Crystal & Space group & Case & Method & Remark & Principal titanium-47 hyperfine parameter closest to zero [MHz] & ⁴⁷Ti principal hyperfine coupling constant (intermediate in magnitude) [MHz] & ⁴⁷Ti principal hyperfine coupling constant (largest in magnitude) [MHz] & Core correction A1c to the isotropic ⁴⁷Ti HFCC [MHz] \\
\hline
tetragonal SrTiO3 & I4/mcm & Pd on Ti's site, charge -2, spin 1, about Ci symmetry, nucleus: Ti with 6 O at 1.80 to 2.02 Å, 3.9 Å from the atom with the most spin, mean of 4 alike & HSE & hardly checked against measurements for such a metal; much of the isotropic part may be the PAW potential's error; some of the distortion may be the host's own; the orbital term is left out, and may be large & -2.98 & -3.07 & -4.88 & 0.79 \\
anatase (TiO2) & - & Ti-site Co (Co_Ti), charge -1, spin 2, about Cs symmetry, nucleus: Ti with 6 O at 1.92 to 1.99 Å, 3.7 Å from the atom with the most spin & HSE & hardly checked against measurements for such a metal & -0.73 & -0.86 & -1.72 & 0.27 \\
bixbyite Y2O3 & - & Y-site Ti (Ti_Y), charge 0, spin 1/2, on the Y site with 6 O at a mean 2.28 Å, about S6 symmetry, nucleus: Ti with 6 O at 2.14 to 2.16 Å, part of the defect and with the most spin & HSE & transition-metal guests' couplings missed their lab check; much of the isotropic part may be the PAW potential's error; the orbital term is left out, and may be large & 1.23 & 50.9 & 50.9 & 60.9 \\
MgO & - & defect pair of Mg-site Ti and a vacancy on the Mg sublattice (Ti_Mg–V_Mg), charge -2, spin 1, about C2v symmetry, nucleus: Ti with 6 O at 2.09 to 2.21 Å, part of the defect and with the most spin & HSE & transition-metal guests' couplings missed their lab check; much of the isotropic part may be the PAW potential's error; the orbital term is left out, and may be large & 24.2 & 46.9 & 47.0 & 50.5 \\